Calculations on a surface Ta atom (bonded to 5 N, and to S of the adsorbate; 0.5 Å below the adsorbate-free surface's top heavy atom) beside reacted SOCl2 (split into OS (on Ta) and 2 × Cl (on Ta)) on clean c-TaN(100) with a distorted structure (coverage 0.65 per nm²) with r2SCAN on r2SCAN+rVV10 geometries (remark: the thin slab distorts; the surface is metastable, as it has a lower form; other products may be lower) yield a Q_Bader of Ta (ground state) of 1.88 e and a final-state partial charge on Ta from Bader analysis, including the charge of the core hole of 1.37 e.